DFT results

tellurium trioxide in P6_322, hexagonal, at 300 K
functional: r2SCAN
cubic forces at classical thermal displacements percent of harmonic: 13
four phonon percent of heat carrying phonons scattering: 2
tunnelling percent of conductivity: 0.00